Calculated properties

According to r2SCAN, monoclinic SbTeI [C2/m] has an ion-clamped dielectric constant (r²SCAN) of 10.86.
At the r2SCAN level, monoclinic CdZnInSbTe2 [Cm] shows an ion-clamped dielectric constant (r²SCAN) of 9.66.
According to r2SCAN, orthorhombic RuSiSe [Pmn2_1] has an ion-clamped dielectric constant (r²SCAN) of 17.72.
At the r2SCAN level, orthorhombic CuAlTeSe [P222_1] shows an ion-clamped dielectric constant (r²SCAN) of 7.78.
According to r2SCAN, rhombohedral LiAuGe2Cl6 [R-3] has an ion-clamped dielectric constant (r²SCAN) of 3.17.
According to r2SCAN, rhombohedral NaPbSnSbO6 [R3] has an ion-clamped dielectric constant (r²SCAN) of 4.69.
At the r2SCAN level, triclinic Mg3W3Si4O10S6F2 [P-1] shows an ion-clamped dielectric constant (r²SCAN) of 5.37.
According to r2SCAN, triclinic Ag2CuPO4 [P1] has an ion-clamped dielectric constant (r²SCAN) of 4.94.
At the r2SCAN level, monoclinic YBiO4 [P2/c] shows an ion-clamped dielectric constant (r²SCAN) of 5.54.
At the r2SCAN level, orthorhombic Cs4SCl2 [Cmmm] shows an ion-clamped dielectric constant (r²SCAN) of 2.67.
According to r2SCAN, monoclinic Cd2ZnInGaAs2Se2S [Cm] has an ion-clamped dielectric constant (r²SCAN) of 8.35.
At the r2SCAN level, corundum-type Mg4Ta2O9 shows an ion-clamped dielectric constant (r²SCAN) of 3.59.
According to r2SCAN, tetragonal Li3Mg2ZnAs3 [I-4m2] has an ion-clamped dielectric constant (r²SCAN) of 8.47.
At the r2SCAN level, tetragonal LiMgAlF6 [P4_2nm] shows an ion-clamped dielectric constant (r²SCAN) of 1.96.
At the r2SCAN level, rutile TiO2 [P4_2/mnm] shows an ion-clamped dielectric constant (r²SCAN) of 6.99. Measurements on it find an electronic permittivity of 7 (rutile).
At the r2SCAN level, TbPoF [P213] shows an ion-clamped dielectric constant (r²SCAN) of 7.89.
At the r2SCAN level, bixbyite In2O3 shows an ion-clamped dielectric constant (r²SCAN) of 4.29. When In2O3 (Ia-3) is measured, the electronic permittivity is 4.5.
At the r2SCAN level, monoclinic KTl2LaS3 [P2_1/m] shows an ion-clamped dielectric constant (r²SCAN) of 5.63.
According to r2SCAN, CaSO4 [I41/amd] has an ion-clamped dielectric constant (r²SCAN) of 2.63. In experiments on CaSO4 (anhydrite, Cmcm), the electronic permittivity is 2.5 (polycrystal, at optical frequencies).
At the r2SCAN level, orthorhombic ZnBe2Se3 [Imm2] shows an ion-clamped dielectric constant (r²SCAN) of 5.86.
At the r2SCAN level, alpha-Bi2O3 [P2_1/c] shows an ion-clamped dielectric constant (r²SCAN) of 6.10.
At the r2SCAN level, orthorhombic Be3GeS5 [C222_1] shows an ion-clamped dielectric constant (r²SCAN) of 5.54.
At the r2SCAN level, CsTe2O6 [R-3m] shows an ion-clamped dielectric constant (r²SCAN) of 5.84.
At the r2SCAN level, trigonal Cs5TlSc2(BO3)4 [P-3m1] shows an ion-clamped dielectric constant (r²SCAN) of 3.57.